We ran PBEsol on the band of the Si-O stretch of OH bonded to Si (mixed with the bend of OH bonded to Si; motion of the slab's own bonds; the higher in wavenumber of 2 such; 2 modes per cell) at the reacting site before the step O-SiMe3* + AlMe2(OiPr) → O-AlMe(OiPr)* + SiMe4 (earlier: SiMe3(NMe2) binds at O-H and loses NMe2 as HNMe2) on α-cristobalite SiO2(101) with 4.9 single silanols per nm² (1.6 nm² cell) (remark: not checked against measurements; rough, from few k-points) and found that its I$_{IR}$ per cell (in-plane, x + y) is 150 km/mol.